Computed values

Ca2GaGeP in P21/m, (001) surface, ending in Ca over Ge; r2SCAN+rVV10; outward relaxation of surface Ca atoms relative to the slab center: -0.24 Å
tetragonal lanthanum oxyfluoride, H_i; hybrid DFT (HSE06); (+/-) defect level above the top of the valence band: 3.56 eV; (+/-) defect level below the bottom of the conduction band: 2.80 eV
K2CrO4 in Pnma, (100) surface, ending in K over 3 O, Cr and KO; DFT (r2SCAN); filled surface-state position with respect to the VB maximum: 0.66 eV; mean of the two principal surface stresses (tension positive): 0.2 N/m
InZrI6 in C2, monoclinic; r2SCAN+rVV10; closest atomic contact between neighboring layers: 4.13 Å